Simulation summary

Calculations on a neutral zinc-on-tin antisite defect in monoclinic La2Zn5Sn (P2_1/m, monoclinic) (periodic cell with 32 atoms) with OFR2 yield a density of states within about 0.4 eV of the Fermi level of 0.543 states/eV per atom.
Calculations on a neutral yttrium-on-copper antisite defect in tetragonal YCu4Zn2 (I4/mmm, tetragonal) (periodic cell with 28 atoms) with LDA yield a density of states within about 0.4 eV of the Fermi level of 0.394 states/eV per atom.
Calculations on hexagonal tin telluride (SnTe) (P6_3/mmc, hexagonal) with HSE06 yield a density of states within about 0.2 eV of the Fermi level of 0.137 states/eV per atom.
With r²SCAN, we obtain for a (100) slab of tetragonal NaLi2AgI4 (I-42m, tetragonal) (13.2 Å thick) (remark: doubtful: it includes the strain energy of another functional's geometry) a surface energy of 0.32 J/m².
With r²SCAN, we obtain for a (010) slab of monoclinic MgBe2S3 (Cc, monoclinic) (16.4 Å thick) an electron affinity of 2.62 eV.
With r²SCAN, we obtain for orthorhombic Sc3ZrN4 (Cmmm, orthorhombic) a density of states within about 0.4 eV of the Fermi level of 0.157 states/eV per atom.
Calculations on tetragonal AgZnCdAlS4 (I-4, tetragonal) with r2SCAN-L yield a volume of 21.8 Å³ per atom.
Calculations on a neutral H interstitial in TaSi2C3 (I-4m2) (30-atom cell) with PBEsol yield a density of states within about 0.4 eV of the Fermi level of 0.303 states/eV per atom.
Calculations on the (110) surface of CaMgAgGa (F-43m) (12.2 Å film) with PBEsol yield a density of states within about 0.2 eV of the Fermi level of 0.481 states/eV per atom.
With PBEsol, we obtain for Br substituting for O (site 1 of 2) in NiB2O4 (C2/c) (12.5% Br) (remark: not the ground state) a net spin moment of the cell of 3 μB and a largest spin moment on one atom of 1.299 μB.
With revTPSS, we obtain for a neutral calcium vacancy defect (site 2 of 2) in tetragonal Ca3MgO4 (P4/mmm, tetragonal) (periodic cell with 32 atoms) a calculated widest gap near the Fermi level of 3.805 eV and a calculated gap between filled and empty levels of 0.000 eV.
With HSE06, we obtain for a phosphorus-for-arsenic substitution in tetragonal B3As2Sb (I-4m2, tetragonal) (1 out of 10) (remark: doubtful: it includes the strain energy of another functional's geometry) a substitution energy of -0.50 eV.
Calculations on a zinc-for-gallium substitution in trigonal GaAlAs2 (P-3m1, trigonal) (1 out of 9) with optPBE-vdW (remark: doubtful) yield a density of states within about 0.4 eV of the Fermi level of 0.392 states/eV per atom.
Calculations on a (11-20) slab of rhombohedral CrTiSiN (R3m, rhombohedral) (8.7 Å thick) with GAM (remark: doubtful: it includes the strain energy of another functional's geometry) yield a surface energy of 1.70 J/m².
With PBEsol+D3(BJ), we obtain for a (100) slab of orthorhombic Hg4ZnSe4Te (Imm2, orthorhombic) (8.6 Å thick) an ionization energy of 5.40 eV.
Calculations on a (100) slab of orthorhombic Ru3Ga2Al (Cmmm, orthorhombic) (4.2 Å thick) with r²SCAN yield a density of states within about 0.2 eV of the Fermi level of 1.288 states/eV per atom.